{"compound": "Rb2PbCd2Se4", "space_group": "No. 12", "method": "HSE06 hybrid DFT", "energy of formation [eV per atom]": -0.92}
{"compound": "GaAl4As3Bi2", "space_group": "No. 160", "method": "PET-OMAD-S (machine-learned potential)", "energy of formation [eV per atom]": -0.16}
{"compound": "RuRhAl2", "space_group": "No. 123", "method": "BEEF-vdW", "energy of formation [eV per atom]": -0.92}
{"compound": "CdPbPAs", "space_group": "I212121", "method": "LAK", "remark": "doubtful: it includes the strain energy of another functional's geometry", "energy of formation [eV per atom]": -0.03}
{"compound": "Heusler VNi2Sn", "space_group": "Fm-3m", "method": "PET-OMat-S (machine-learned potential)", "energy of formation [eV per atom]": -0.12}
{"compound": "Ti6InSn", "space_group": "No. 200", "method": "r2SCAN meta-GGA", "energy of formation [eV per atom]": -0.25}
{"compound": "RuCuAl2", "space_group": "No. 67", "method": "r2SCAN+rVV10", "remark": "doubtful: it includes the strain energy of another functional's geometry", "energy of formation [eV per atom]": -0.53}
{"compound": "Ta2W3Mo", "space_group": "Amm2", "method": "r2SCAN+SOC", "energy of formation [eV per atom]": -0.11}